DFT results

LAK ΔSCF on r²SCAN geometries gives an added Nb atom (bonded to 4 O at 1.92 to 2.69 Å and 1 Al at 2.65 Å; 2.2 Å into the monoclinic HfO2(001) from the electrode's outer plane) at Nb on Hf's site (2.2 Å into the monoclinic HfO2(001) from the electrode's outer plane) in a stack of Ti3AlC(001)/monoclinic HfO2(001)/Ti3AlC(001) (remark: atoms' shifts narrowly missed their lab check; one small model of the interface; the stack's own moments are left out; a final state screened by an electron from the metal, up to 1 eV under the poorly screened one; the oxide's binding energies are probably too high) a Nb 3d core-level shift relative to the free NbF5 molecule (solid BE from EF, molecular BE from E_vac) of -13.07 eV.